Calculations on the 2H polytype of WSe2 (P63/mmc) with sulfur replacing 6.25% of the selenium (2.0×10²¹ dopant atoms per cm³) (layered bulk crystal, periodic neutral dopants, pristine r2SCAN+rVV10 cell, no SOC) with LAK on r²SCAN+rVV10 geometries (remark: not checked against measurements) yield an energy shift of the top of the valence band on doping, with the cores of the host atoms lined up of 0.016 eV, a VBM spectral weight of 100 %, a sulfur character of the valence band edge of 2.3 %, a doping-induced conduction band edge shift (aligned at the host cores) of 0.013 eV, a Bloch character retained by the conduction band edge of 97 % and a sulfur character of the conduction band edge of 1.4 %.

Calculations on Al-doped GaP (F-43m, 7.7×10²⁰ cm⁻³, 3.12% of Ga sites substituted) (periodically repeated neutral dopants, lattice constants fixed at the undoped r2SCAN values, no SOC) with LAK on r²SCAN geometries (remark: not checked against measurements) yield an energy shift of the top of the valence band on doping, with the cores of the host atoms lined up of -0.015 eV, a VBM spectral weight of 100 %, an aluminum character of the valence band edge of 0.4 %, a doping-induced conduction band edge shift (aligned at the host cores) of -0.009 eV, a Bloch character retained by the conduction band edge of 99 % and an aluminum character of the conduction band edge of 1.2 %.

Calculations on wurtzite CdSe (P63mc) with Al on 6.25% of the Cd sites (1.1×10²¹ cm⁻³) (periodic array of neutral dopants, at the undoped r2SCAN+rVV10 lattice, no spin-orbit coupling) with r2SCAN (remark: not checked against measurements) yield an energy shift of the top of the valence band on doping, with the cores of the host atoms lined up of -0.066 eV, a VBM spectral weight of 83 %, an aluminum character of the valence band edge of 0.1 %, a doping-induced conduction band edge shift (aligned at the host cores) of -0.151 eV, a Bloch character retained by the conduction band edge of 96 % and an aluminum character of the conduction band edge of 4.1 %.

Calculations on 2H-MoTe2 (P63/mmc) with S on 6.25% of the Te sites (1.6×10²¹ cm⁻³) (bulk layered crystal, periodic array of neutral dopants, at the undoped r2SCAN+rVV10 lattice, no spin-orbit coupling) with TASK on r²SCAN+rVV10 geometries (remark: not checked against measurements) yield an energy shift of the top of the valence band on doping, with the cores of the host atoms lined up of 0.071 eV, a VBM spectral weight of 93 %, a sulfur character of the valence band edge of 4.1 %, a doping-induced conduction band edge shift (aligned at the host cores) of 0.074 eV, a Bloch character retained by the conduction band edge of 79 % and a sulfur character of the conduction band edge of 0.9 %.

With r2SCAN, we obtain for P-4m2 InAlP2 with 6.8×10²⁰ Sn atoms/cm³ occupying 6.25% of the In positions (long-range-ordered alloy, regularly spaced neutral dopants, constrained to the pristine r2SCAN cell, no SO coupling) (remark: not checked against measurements; its carriers are neither clearly free nor bound) an energy shift of the top of the valence band on doping, with the cores of the host atoms lined up of -0.032 eV, a VBM spectral weight of 99 %, a tin character of the valence band edge of 0.6 %, a valence band edge spin splitting (minority minus majority) of 0.006 eV, a doping-induced conduction band edge shift (aligned at the host cores) of -0.064 eV and a Bloch character retained by the conduction band edge of 99 %.

With LAK on r²SCAN geometries, we obtain for carbon-doped cubic BN (space group F-43m), 6.25% N-site substitution, 5.3×10²¹ cm⁻³ (periodically repeated neutral dopants, lattice constants fixed at the undoped r2SCAN values, no SOC) (remark: not checked against measurements) an energy shift of the top of the valence band on doping, with the cores of the host atoms lined up of 0.572 eV, a VBM spectral weight of 85 %, a carbon character of the valence band edge of 14 %, a doping-induced conduction band edge shift (aligned at the host cores) of 0.218 eV, a Bloch character retained by the conduction band edge of 99 % and a carbon character of the conduction band edge of 1.8 %.

With HSE06 on r²SCAN geometries, we obtain for AlN (P63mc) with Y on 2.78% of the Al sites (1.3×10²¹ cm⁻³) (periodic array of neutral dopants, at the undoped r2SCAN lattice, no spin-orbit coupling) (remark: not checked against measurements) an energy shift of the top of the valence band on doping, with the cores of the host atoms lined up of -0.050 eV, a VBM spectral weight of 97 %, an yttrium character of the valence band edge of 2.2 %, a doping-induced conduction band edge shift (aligned at the host cores) of -0.044 eV, a Bloch character retained by the conduction band edge of 96 % and an yttrium character of the conduction band edge of 2.9 %.

With LAK on r²SCAN geometries, we obtain for wurtzite CdS (P63mc) with Ga on 1.39% of the Cd sites (2.8×10²⁰ cm⁻³) (periodic array of neutral dopants, at the undoped r2SCAN+rVV10 lattice, no spin-orbit coupling) (remark: not checked against measurements) an energy shift of the top of the valence band on doping, with the cores of the host atoms lined up of -0.024 eV, a VBM spectral weight of 98 %, a gallium character of the valence band edge of 0.0 %, a doping-induced conduction band edge shift (aligned at the host cores) of -0.055 eV, a Bloch character retained by the conduction band edge of 97 % and a gallium character of the conduction band edge of 2.0 %.